DFT results

Calculations on one NO molecule interacting with a free-standing graphene sheet with a ring hexavacancy whose 6 edge atoms are each bonded to one H atom with r²SCAN+rVV10 yield a ZPE correction to the energy of the transition state for passing through, relative to the free gas of 0.032 eV.

Calculations on one N$_2$ molecule on free-standing 1L 1H-MoS$_2$ with a closest-spaced pair of S vacancies, one in the upper and one in the lower face with r²SCAN+rVV10 (remark: the gas bonds to the opening on its way, and may stay there; the molecule can also react with the sheet) yield a ZPE correction to the energy of the transition state for passing through, relative to the free gas of 0.043 eV.